HSE06 on r2SCAN geometries predicts that a Zn atom (bonded to 5 O; 2.48 Å from the defect) at interstitial H (charge -1; as a hydroxyl; nearest metals Ga at 2.3 Å, Zn at 2.5 Å, In at 2.6 Å, Ga at 3.1 Å and In at 3.1 Å) in amorphous In-Ga-Zn oxide (In:Ga:Zn = 2:3:1) (remark: such values missed their lab check; a learned potential made the glass; metals trap two of the electrons, and in HSE06 such forms are almost never as stable as charge +1; includes a lasting rearrangement of the glass) has a ⁶⁷Zn quadrupolar coupling constant C_Q of 30.7 MHz.
TASK on r2SCAN+rVV10 geometries predicts that a ferroelectric Pca2_1 Hf0.5Zr0.5O2(001) film sandwiched between W(110) electrodes under short-circuit conditions (abrupt single-domain model, ordered alloy of 8 cation layers, bcc W coherently strained to the film, cubic fluorite as the polarization reference, 1/2 ML of F added at the top interface (1 ML = one per outermost cation)) (remark: not checked against measurements; such voltages were far off in lab checks, mostly with the wrong sign) has a built-in potential difference at zero D field (electron SBH, top minus bottom) of -0.03 V.
r2SCAN+rVV10 on r2SCAN geometries predicts that cleavage on the (210) plane of cubic ZrN [Fm-3m] (interlayer spacing 1.03 Å at the cut, mixed Zr/N termination on both faces) (remark: not checked against measurements; r2SCAN probably overstates the clean faces' magnetism) has a relaxed work of separation W_sep in the 1×1 surface cell (both surfaces combined) of 5.13 J/m^2, a sum of the unrelaxed surface energies of the two cleavage faces (γ1 + γ2) of 5.76 J/m^2 and a maximum traction under rigid separation (estimated at the r2SCAN peak-traction opening) of 37.9 GPa.
r2SCAN+rVV10 gives Nb single atom on defective free-standing 1H-WS2 monolayer with a seven-atom vacancy (1 W + its 6 S neighbours) (remark: not checked against measurements; the empty opening is metastable; leaving the opening costs more) a permeation barrier across the sheet, referenced to the landing site of 0.32 eV.
r2SCAN predicts that an O atom (bonded to 1 In, 1 Ga and 1 Zn; 3.43 Å from the defect) at interstitial H (charge +1; as a hydroxyl; nearest metals In at 2.5 Å, In at 2.7 Å, In at 2.8 Å, Zn at 2.9 Å and Zn at 3.1 Å) in amorphous In-Ga-Zn oxide (In:Ga:Zn = 2:1:3) (remark: not checked against measurements; a learned potential made the glass; without the cell's charged background, about 0.2 eV higher per unit of positive charge; with the core hole its sign may differ) has an initial-state O 1s core-level binding energy shift relative to the O average in the defect-free film of 0.03 eV and a ΔEB(O 1s, initial state) with respect to the same site in the defect-free cell of 0.02 eV.
r2SCAN+rVV10 predicts that the band of the O-H stretch of weakly hydrogen-bonded OH bonded to Si (the higher in wavenumber of 2 such; one mode per cell) at the reacting site before the step O-HfI3* + H2O → O-HfI2(OH)* + HI (earlier: HfI4 binds at O-H and loses I as HI) on Q³ α-cristobalite SiO2(101) surface (4.9 SiOH nm⁻²) (1.6 nm² surface cell) (remark: such values missed their lab check in r2SCAN+rVV10) has a harmonic normal-mode frequency of 3782 cm⁻¹ and a ν̃_harm with H replaced by ²H of 2755 cm⁻¹.
PBEsol on HSE06 geometries predicts that the Ca–Cl complex (Ca_{Zr}–Cl_{O}) in monoclinic ZrO2 [P21/c] (charge 0, spin 1/2, on the O site with 3 Zr at a mean 2.09 Å, about C1 symmetry, nucleus: Zr with 7 O at 2.06 to 2.24 Å, 2.22 Å from the atom with the most spin) (remark: this charge is never the stable one; the isotropic part lacks core polarization) has an anisotropic component (A∥ − A_iso)/2 of the ⁹¹Zr hyperfine tensor of -0.98 MHz.
DD-RSH-CAM gives Ir on Al's site in Al7BN8 [Cm] (an ordered alloy, on the 4b site with 4 N neighbours at a mean 1.90 Å) (remark: spin-orbit coupling matters here, and is left out; less sure for a partly filled d or f shell) an ε(0/-1) − Ev of 3.23 eV, an Ec − ε(0/-1) of 2.66 eV, an ε(-1/-2) − Ev of 3.97 eV, an Ec − ε(-1/-2) of 1.92 eV, an ε(-2/-3) − Ev of 4.61 eV and an Ec − ε(-2/-3) of 1.28 eV.
r2SCAN predicts that the C–vacancy complex (C_{Si}–V_{N}) in β-Si3N4 [P63/m] (N site surrounded by 3 Si atoms averaging 1.73 Å away, m_tot(q = +1) = 0 μB, m_tot(q = 0) = 1 μB) (remark: such values missed their lab check) has a free-to-bound emission linewidth at 0 K (electron capture in charge state +1) of 0.53 eV and a photoluminescence linewidth at 0 K for recombination of a valence-band hole with the defect in charge state 0 of 0.74 eV.
PBEsol predicts that Pca2₁ HfO2 with 12.5% La on cation sites and compensating vacancies on 3.12% of O sites, dopants filling adjacent cation planes perpendicular to the b axis in turn (mechanically free Hf28La4O62 cell, single-domain switching, spacer layers turning polar and polar layers nonpolar) (remark: not checked against measurements) has a barrier height for polarization switching of 56.5 meV per formula unit, an energy offset of the reversed-polarization state from the starting state, without dopant migration of 29.7 meV per formula unit and a half of the polarisation reversal 2P_s along the c-axis of 40.3 μC/cm2.
HSE06 predicts that the Ti–O complex (Ti_{Hf}–O_{i}) in baddeleyite-type HfO2 (charge +1, spin 1/2, about C1 symmetry, nucleus: O with 1 O at 1.36 Å, 1 Ti at 2.10 Å and 2 Hf at 2.35 to 2.37 Å, 1.36 Å from the atom with the most spin) has a site-projected net spin of p character (PAW sphere) of 0.167 electrons.
harmonic transition-state theory on RPBE//rev-vdW-DF2 gives dissociation of adsorbed cyclo[CH2CH2CH2CH2CH2] into cyclo[CH2CH2CH2CH2CH]* and H* on Pt(111) a log10 of the backward rate constant in site⁻¹ s⁻¹ at 300 °C and unit coverages of 7.5 and a log10 γ at 300 °C, γ = reaction probability per gas-surface collision of -13.0.
PBEsol ΔSCF on r2SCAN+rVV10 geometries gives a surface Ir atom (bonded to 9 Ir, and to 2 C of the adsorbate; 0.2 Å above the adsorbate-free surface's top heavy atom; one of 2 alike) beside the adsorbed product of the step Ru(EtCp)2 → Ru(EtCp)* + EtCp* on bare Ir(111) (coverage 0.98 per nm²) (remark: its lab check passed, but had no case like this; the product may have lower forms) an Ir 4f7/2 core-level binding energy (CLBE, Fermi-level reference, aligned to one measured peak) of 60.61 eV and an Ir 4f7/2 binding energy shift relative to the substrate peak of -0.19 eV.
optB88-vdW//rev-vdW-DF2 gives the reaction Co(acac)3* → Co(acac)2* + acac* on Co/Si-terminated CoSi(100) precovered with 14.1 Si per nm² (1.56 nm² cell, acac: acetylacetonate) (remark: the same calculation in rev-vdW-DF2 missed its lab check on clean surfaces' barriers) a TS energy vs. gas-phase reactant of -1.02 eV.
RPBE on r2SCAN geometries gives dissolved Ge in cubic Mo3Si [Pm-3n] (element-rich limits at μi = μi(pure element) or where a vacancy formation energy reaches zero, other compounds neglected) (remark: the same calculation in r2SCAN missed its lab check; this route is in doubt) an activation energy for Mo-vacancy-mediated diffusion at equilibrium under Mo-rich conditions, referenced to the most stable site of 6.03 eV and an equilibrium Ea for Mo-vacancy-assisted diffusion from the ground-state site, Si-rich of 3.99 eV.
rev-vdW-DF2 gives the splitting of surface-bound SiH2CH3 into surface-bound SiHCH3 and one hydrogen adatom on the nickel/silicon-terminated (010) face of NiSi (b the shortest axis, c the longest) (remark: not checked against measurements; a bond is so stretched that an adsorbate may be little more than its pieces) a surface reaction energy ΔE, each adsorbate in its own cell of -0.56 eV.
DD-PBE0 on HSE06 geometries gives the Ge–Si complex (Ge_{Al}–Si_{Al}) in corundum (Al2O3) (charge -1, spin 1/2, about C3 symmetry, nucleus: Ge with 3 O at 2.04 Å, part of the defect and with the most spin) (remark: this charge is never the stable one; the isotropic part lacks core polarization) a ⁷³Ge Fermi contact hyperfine interaction of 48.4 MHz and a b(⁷³Ge) (hyperfine tensor with A∥ = a + 2b) of -45.0 MHz.
LAK ΔSCF on r2SCAN geometries predicts that a metal with a share of the trapped electrons at an O vacancy holding one H (charge -1; with two electrons trapped on metals) in amorphous indium gallium oxide with an atomic In:Ga ratio of 1:1 (remark: not checked against measurements; a learned potential made the glass; without the cell's charged background, about 0.2 eV higher per unit of positive charge; some sites may ionize in a larger cell; some sites aren't minima in HSE06; some sites include a lasting rearrangement of the glass; most sites are probably less stable than at charge +1) has a lowest shift in In 3d core-electron binding energy (ΔCEBE) among 36 indium sites, measured from the indium mean in the defect-free film of -1.10 eV, a highest In 3d core-level shift among 36 In sites, relative to the mean In 3d binding energy of the defect-free film of 0.19 eV, a mean shift in In 3d core-electron binding energy (ΔCEBE) across the 3 sites whose first coordination shell is 2 O, measured from the In average in the defect-free film of -0.66 eV, a mean shift in In 3d core-electron binding energy (ΔCEBE) across the 9 sites whose first coordination shell is 3 O, measured from the In average in the defect-free film of -0.30 eV, a mean shift in In 3d core-electron binding energy (ΔCEBE) across the 13 sites whose first coordination shell is 4 O, measured from the In average in the defect-free film of -0.54 eV and a mean shift in In 3d core-electron binding energy (ΔCEBE) across the 8 sites whose first coordination shell is 5 O, measured from the In average in the defect-free film of -0.52 eV.
rev-vdW-DF2 gives a WS2 monolayer on a polar single-layer CuBiP2S6 substrate (WS2 (2×2) on the copper side of the polar monolayer (1×1), the latter strained to match and polarized toward the interface) (remark: not checked against measurements; this method probably binds layers somewhat too strongly) a layer-layer binding energy of 17.88 meV/Å^2.
r2SCAN-D4/SMD//B3LYP-D4 gives the aqueous cleavage of the Si-Si bond of Si(NH2)3-SiH3 (a cluster model of silicon-rich nitride) by water (associative reaction in pure water with 3 more waters included explicitly, alternative to the lowest route found) (remark: this method missed its lab check) a Δ‡G at 25 °C (greatest increase from the reactants or any preceding local minimum) of 74.3 kJ mol⁻¹.
HSE06 predicts that the Ga–vacancy complex (Ga_{Hf}–V_{O}) in ordered Hf0.5Zr0.5O2 [Pc] (polar orthorhombic phase, Hf and Zr in alternate (001) planes, charge +2, spin 1/2, on the O site with 2 Hf and 1 Zr at a mean 2.11 Å, about C1 symmetry, nucleus: O with 1 Ga at 2.01 Å, 1 Zr at 2.32 Å and 1 Hf at 2.41 Å, with the most spin) has a site-projected net spin of p character (PAW sphere) of 0.696 electrons.
PBE0-D3(BJ)//ωB97X-D3(BJ) predicts that the gas-phase dissociative electron attachment e⁻ + CoCp(CO)(NMe3) → Co(CO)(NMe3) + Cp⁻ (remark: not checked against measurements; a ground state's spin is unsure) has a thermochemical threshold at 0 K of 1.16 eV.
transition-state theory on r2SCAN+rVV10 with rev-vdW-DF2's prefactor predicts that an individual Ti atom on an uncovered RuAl(110) substrate (remark: this method missed its lab check on barriers; the program warned about an electronic state; the slab's magnetism may be an artefact) has an adatom hop rate per path along the second-easiest diffusion direction at 25 °C of 3.6e-09 s⁻¹, an adatom hop rate per path along the second-easiest diffusion direction at 100 °C of 6.5e-05 s⁻¹, an adatom hop rate per path along the second-easiest diffusion direction at 250 °C of 4.7 s⁻¹ and an adatom hop rate per path along the second-easiest diffusion direction at 400 °C of 2300 s⁻¹.
HSE06 predicts that a Ge dangling bond (backed by three Si) near the interface of SiO2 on relaxed Si0.75Ge0.25(001) (0.5 Å into the Si0.75Ge0.25 from interface 2, total charge +1, reaction: Ge-H + H in a bond of the channel → bare Ge + H2) (remark: one path at one site in one model; may include a change elsewhere in the stack; the reactants have a lower arrangement; this method missed its lab check) has a relative IS energy (reference: neutral dangling bond alone + H2 gas + hole at Ev of Si0.75Ge0.25) of -0.46 eV.